{"compound": "K3Bi2ScSe6", "space_group": "C2/m", "method": "r²SCAN+rVV10", "principal EFG component Vzz at the Bi site [×10²¹ V/m²]": -1.93, "EFG asymmetry parameter η at the Bi site": 0.02, "magnitude of CQ(Bi) [MHz]": 19.7, "max. NQR freq. (Bi) [MHz]": 3.29, "principal EFG component Vzz at the Sc site [×10²¹ V/m²]": 0.44, "EFG asymmetry parameter η at the Sc site": 0.33}
{"compound": "CsTl2In3Br6", "space_group": "C2/m", "method": "r²SCAN+rVV10", "principal EFG component Vzz at the Cs site [×10²¹ V/m²]": -0.95, "EFG asymmetry parameter η at the Cs site": 0.83, "magnitude of CQ(Cs) [MHz]": 0.079, "max. NQR freq. (Cs) [MHz]": 0.016, "principal EFG component Vzz at the Tl site [×10²¹ V/m²]": 1.49, "EFG asymmetry parameter η at the Tl site": 0.78}
{"compound": "RbTl3Cl4", "space_group": "Cmmm", "method": "r²SCAN+rVV10", "principal EFG component Vzz at the Rb site [×10²¹ V/m²]": 0.30, "EFG asymmetry parameter η at the Rb site": 0.74, "magnitude of CQ(Rb) [MHz]": 0.958, "max. NQR freq. (Rb) [MHz]": 0.521}
{"compound": "Zr5As2Te4", "space_group": "R-3m", "method": "r²SCAN+rVV10", "principal EFG component Vzz at the As site [×10²¹ V/m²]": 0.48, "EFG asymmetry parameter η at the As site": 0.00, "magnitude of CQ(As) [MHz]": 3.57, "max. NQR freq. (As) [MHz]": 1.79}
{"compound": "Cs2Zn3GeAs4", "space_group": "C222", "method": "r²SCAN+rVV10", "principal EFG component Vzz at the Cs site [×10²¹ V/m²]": -5.23, "EFG asymmetry parameter η at the Cs site": 0.16, "magnitude of CQ(Cs) [MHz]": 0.434, "max. NQR freq. (Cs) [MHz]": 0.093, "principal EFG component Vzz at the Ge site [×10²¹ V/m²]": -2.51, "EFG asymmetry parameter η at the Ge site": 0.00}
{"compound": "ZnBeS2", "space_group": "Pna2_1", "method": "DFT-r2SCAN", "principal EFG component Vzz at the Zn site [×10²¹ V/m²]": 0.52, "EFG asymmetry parameter η at the Zn site": 0.75, "magnitude of CQ(Zn) [MHz]": 1.53, "max. NQR freq. (Zn) [MHz]": 0.423, "principal EFG component Vzz at the Be site [×10²¹ V/m²]": 0.027, "EFG asymmetry parameter η at the Be site": 0.36}
{"compound": "LaScPd2Sn2", "space_group": "P-3m1", "method": "DFT-r2SCAN", "principal EFG component Vzz at the La site [×10²¹ V/m²]": -3.54, "EFG asymmetry parameter η at the La site": 0.00, "magnitude of CQ(La) [MHz]": 17.6, "max. NQR freq. (La) [MHz]": 3.78, "principal EFG component Vzz at the Sc site [×10²¹ V/m²]": 1.82, "EFG asymmetry parameter η at the Sc site": 0.00}
{"compound": "TiVRh", "space_group": "Cmmm", "method": "DFT-r2SCAN", "principal EFG component Vzz at the Ti site [×10²¹ V/m²]": -0.49, "EFG asymmetry parameter η at the Ti site": 0.50, "magnitude of CQ(Ti) [MHz]": 2.94, "max. NQR freq. (Ti) [MHz]": 0.613, "principal EFG component Vzz at the Rh site [×10²¹ V/m²]": 5.86, "EFG asymmetry parameter η at the Rh site": 0.95}
{"compound": "C9H16O5S", "space_group": "P2_1", "method": "r²SCAN+rVV10", "principal EFG component Vzz at the S site [×10²¹ V/m²]": -24.5, "EFG asymmetry parameter η at the S site": 0.64, "magnitude of CQ(S) [MHz]": 41.2, "max. NQR freq. (S) [MHz]": 21.9}
{"compound": "La2Ni4SnP3", "space_group": "P-4m2", "method": "DFT-r2SCAN", "principal EFG component Vzz at the La site [×10²¹ V/m²]": 5.89, "EFG asymmetry parameter η at the La site": 0.97, "magnitude of CQ(La) [MHz]": 29.3, "max. NQR freq. (La) [MHz]": 5.65, "principal EFG component Vzz at the Sn site [×10²¹ V/m²]": -26.1, "EFG asymmetry parameter η at the Sn site": 0.00}
{"compound": "Mg3Rh4Zn", "space_group": "R-3m", "method": "DFT-r2SCAN", "principal EFG component Vzz at the Zn site [×10²¹ V/m²]": -0.21, "EFG asymmetry parameter η at the Zn site": 0.00, "magnitude of CQ(Zn) [MHz]": 0.611, "max. NQR freq. (Zn) [MHz]": 0.183}
{"compound": "Sc2TiZnC", "space_group": "P4/mmm", "method": "DFT-r2SCAN", "principal EFG component Vzz at the C site [×10²¹ V/m²]": -0.86, "EFG asymmetry parameter η at the C site": 0.00}
{"compound": "Ti5Ru4Zn", "space_group": "P4/mmm", "method": "DFT-r2SCAN", "principal EFG component Vzz at the Zn site [×10²¹ V/m²]": 1.89, "EFG asymmetry parameter η at the Zn site": 0.00, "magnitude of CQ(Zn) [MHz]": 5.58, "max. NQR freq. (Zn) [MHz]": 1.67}
{"compound": "NaInSnF6", "space_group": "P4_2nm", "method": "DFT-r2SCAN", "principal EFG component Vzz at the Na site [×10²¹ V/m²]": -1.14, "EFG asymmetry parameter η at the Na site": 0.89, "magnitude of CQ(Na) [MHz]": 2.87, "max. NQR freq. (Na) [MHz]": 1.61, "principal EFG component Vzz at the In site [×10²¹ V/m²]": 7.16, "EFG asymmetry parameter η at the In site": 0.68}
{"compound": "Sr2Pd3Sb", "space_group": "R-3m", "method": "DFT-r2SCAN", "principal EFG component Vzz at the Sr site [×10²¹ V/m²]": 0.63, "EFG asymmetry parameter η at the Sr site": 0.00, "magnitude of CQ(Sr) [MHz]": 4.63, "max. NQR freq. (Sr) [MHz]": 0.772, "principal EFG component Vzz at the Pd site [×10²¹ V/m²]": -6.86, "EFG asymmetry parameter η at the Pd site": 0.37}
{"compound": "CaAgZn4", "space_group": "F-43m", "method": "DFT-r2SCAN", "principal EFG component Vzz at the Ca site [×10²¹ V/m²]": 0.00, "principal EFG component Vzz at the Ag site [×10²¹ V/m²]": 0.00, "principal EFG component Vzz at the Zn site [×10²¹ V/m²]": -2.19, "EFG asymmetry parameter η at the Zn site": 0.00, "magnitude of CQ(Zn) [MHz]": 6.47, "max. NQR freq. (Zn) [MHz]": 1.94}